{"formula": "VCoSr3O7", "sg": "#41", "xc": "PBE+U", "formation energy [eV per atom]": -2.64}
{"formula": "NiAs-type NiS", "case": "+2.4% biaxial strain in the (11-20) plane", "xc": "DFT (PBE)", "DOS within ~0.2 eV of E_F [states/eV per atom]": 0.610}
{"formula": "Mo3TaS6Se2", "sg": "#6", "xc": "r2SCAN+rVV10", "remark": "doubtful", "DOS within ~0.4 eV of E_F [states/eV per atom]": 0.240}
{"formula": "CaI2", "case": "two-dimensional (2D) nanosheet", "xc": "DFT (PBE)", "ionization potential (IP) [eV]": 6.74}
{"formula": "TaLaO4", "sg": "#115", "xc": "DFT (PBEsol)", "formation energy [eV per atom]": -3.00}
{"formula": "ZrSi2O6", "sg": "C222", "case": "at 3 GPa", "xc": "DFT (PBEsol)", "m_e* [m_0]": 0.59}
{"formula": "ordered GaP0.5As0.5", "sg": "#156", "xc": "PBEsol+D3", "remark": "without LO-TO splitting", "top zone-centre optical mode [cm^-1]": 365}
{"formula": "AlGaN2", "sg": "R3m", "xc": "DFT (PBE)", "V/N [Å³ per atom]": 11.2}